With HSE06 + SOC, we obtain for n-type conduction in C2H6BiN9OS [P-1] a Seebeck coefficient α for a doping density of 1e+18/cm³ at 900 K of -737 μV/K, a Seebeck coefficient α for a doping density of 1e+19/cm³ at 900 K of -538 μV/K, a Seebeck coefficient α for a doping density of 1e+20/cm³ at 900 K of -339 μV/K and a Seebeck coefficient α for a doping density of 1e+21/cm³ at 900 K of -132 μV/K.